{"formula": "normal-density amorphous SiO2 generated by bond switching", "case": "one H2 molecule, at one supercell's bottleneck, ringed by 9 Si and 9 O atoms and centred 2.13 Å from the nearest atom of the empty host, with a closest H–O contact of 2.24 Å", "xc": "PBE0-D3(BJ) on r2SCAN+rVV10 geometries", "remark": "the same calculation in r2SCAN+rVV10 missed its lab check on average over such films; the glass is a bond-switching model", "barrier to permeation (highest point of the easiest path through the glass, relative to the free gas) [eV]": 0.38, "barrier to diffusion (highest point of the easiest path through the glass, relative to the lowest site) [eV]": 0.53}